DSH run on CdZn5STe2Se3 (space group Cm) finished: calculated band gap = 2.35 eV
DFT-HSE06 run on Sr2TiNbO6 (space group I4/m), under uniaxial strain of +3% in the [110] direction, other dimensions fixed finished: density of states within about 0.2 eV of the Fermi level = 0.197 states/eV per atom
vdW-DF run on RbLiI2 (space group Immm) (remark: doubtful) finished: hole mass (harmonic mean over directions) = 0.962 m_e
DFT-PBEsol run on InBiO4 (space group Cmmm) finished: shear modulus (Hill average) = 57.81 GPa, Young's modulus (Hill average) = 153.4 GPa, Poisson's ratio (Hill average) = 0.327, longitudinal speed of sound in a polycrystal = 5.313 km/s, transverse speed of sound in a polycrystal = 2.693 km/s, elastic Debye temperature = 377.8 K